DFT results

Within MACE-MPA-0 (machine-learned potential), Ge1 O3 Sn1 (Amm2) (remark: without LO-TO splitting) is found to have a highest optical phonon frequency at Γ of 670 cm⁻¹.

Ca1 Cl2 H2 Rb2 (P4/mmm) was studied in LDA (remark: without LO-TO splitting), where its highest optical phonon frequency at Γ equals 1132 cm⁻¹.

Mg1 S1 Se1 Zn1 (P3m1) was studied in PBEsol (remark: without LO-TO splitting), where its highest optical phonon frequency at Γ equals 345 cm⁻¹.

Within r2SCAN, Al3 O6 Sc1 (R-3) (remark: without LO-TO splitting) is found to have a highest optical phonon frequency at Γ of 732 cm⁻¹.